Computed values

compound	space group	functional	atomic volume [Å³ per atom]
Mo-Pt compound Mo₆Pt₇	R-3m, rhombohedral	DFT (r2SCAN)	15.8
Sn2MnSe3S3	Cm	rVV10	23.7